Calculated properties

| formula | symmetry | case | theory | remark | result |
|---|---|---|---|---|---|
| surface-hydroxylated (0001) α-Al₂O₃ (areal density of bridging OH = 15.3 nm⁻²) | - | Al atom (bonded to 3 N, and to O of the surface) of intact adsorbed Al(NMe2)3, adsorbate coverage of 0.73 per nm² | r2SCAN on r2SCAN+rVV10 geometries | - | Al Bader charge (ground state) 2.43 e; net Bader charge of the core-ionized aluminum atom, core-hole charge included 2.78 e; Bader electrons gained by the adsorbate upon core-hole creation (overestimates the charge transfer) 0.18 |
| bare Co(0001) | - | Al atom (in C2H6Al; bonded to 2 C, and to 3 Co of the surface) of the adsorbed product of the step AlHMe2 → AlMe2* + H*, coverage 1.19 per nm² | r2SCAN on r2SCAN+rVV10 geometries | the product may have lower forms | Al Bader charge (ground state) 2.06 e; net Bader charge of the core-ionized aluminum atom, core-hole charge included 1.26 e; Bader electrons gained by the adsorbate upon core-hole creation (overestimates the charge transfer) 1.52 |
| bare (10-10) face of AlN | - | surface Al atom (bonded to 3 N, and to C of the adsorbate; 0.2 Å above the adsorbate-free surface's top heavy atom) beside reacted GaEt3 (split into C4H10Ga (on Al and N) and C2H5 (on Al)), adsorbate coverage of 1.08 per nm² | r2SCAN on r2SCAN+rVV10 geometries | other products may be lower | Al Bader charge (ground state) 2.37 e; net Bader charge of the core-ionized aluminum atom, core-hole charge included 2.56 e |
| h-BN | P6₃/mmc | nearest-neighbor Al_{B}–O_{N} pair, at the measured lattice, charge -1, atom: Al with 2 N at 1.82 Å, 1 O at 1.91 Å and 1 B at 2.16 Å, part of the defect | DFT-r2SCAN | - | net Bader charge on Al in the ground state 2.21 e |
| bare TiO₂ anatase (101) surface | - | Al atom (bonded to 3 C, and to O of the surface) of intact adsorbed AlEt3, adsorbate coverage of 0.86 per nm² | r2SCAN on r2SCAN+rVV10 geometries | at best metastable, as a reacted form is lower | Al Bader charge (ground state) 2.31 e; net Bader charge of the core-ionized aluminum atom, core-hole charge included 2.40 e; Bader electrons gained by the adsorbate upon core-hole creation (overestimates the charge transfer) 0.24 |
| bare NiAl(110) | - | surface Al atom (bonded to 6 Ni and 2 Al, and to Cl of the adsorbate; 0.1 Å above the adsorbate-free surface's top heavy atom) beside intact adsorbed WOCl4, coverage 1.08 per nm² | r2SCAN on r2SCAN+rVV10 geometries | partly dissociated, with a bond stretched by over 18% | Al Bader charge (ground state) 1.80 e; net Bader charge of the core-ionized aluminum atom, core-hole charge included 0.41 e |
| Ni2Si | Pnma | Al on Ni's site, the lowest of the inequivalent sites | DFT-r2SCAN | - | Bader charge on Al 2.22 e; Al magnetic moment 0 μ_B; Ω_rel 4.6 Å^3; shortest aluminum-nickel distance 2.41 Å; shortest aluminum-silicon distance 2.52 Å |
| surface-fluorinated (-111)-oriented monoclinic HfO₂ (fluorine areal density 18.3 nm⁻²) | - | Al atom (in CH3Al; bonded to C, and to 3 F of the surface) of reacted AlHMe2 (split into CH3Al (on F) and CH4 (with no bond to the surface)), adsorbate coverage of 0.76 per nm² | r2SCAN on r2SCAN+rVV10 geometries | the surface is metastable, as it has a lower form; other products may be lower | Al Bader charge (ground state) 2.43 e; net Bader charge of the core-ionized aluminum atom, core-hole charge included 2.78 e; Bader electrons gained by the adsorbate upon core-hole creation (overestimates the charge transfer) 0.26 |